Heusler InPd2Ti / HSE03 / DOS near EF (about ±0.2 eV): 0.687 states/eV per atom / Fermi velocity averaged over the Fermi surface: 4.046 10⁵ m/s
In2NiAgAu2 in C2, #5 / hybrid DFT (HSE06) / DOS near EF (about ±0.2 eV): 0.315 states/eV per atom
rocksalt tantalum(IV) carbide in Fm-3m, #225, +1.5% shear strain between [001] and [110] / HSE12s / DOS near EF (about ±0.2 eV): 0.256 states/eV per atom / Fermi velocity averaged over the Fermi surface: 11.69 10⁵ m/s / E_strained − E_unstrained: 1.666 meV atom⁻¹ / tangential stress: 3.310 GPa
molybdenum(VI) sulfide (MoS3) in Imma, #74 / PBEsol+U / DOS near EF (about ±0.2 eV): 0.629 states/eV per atom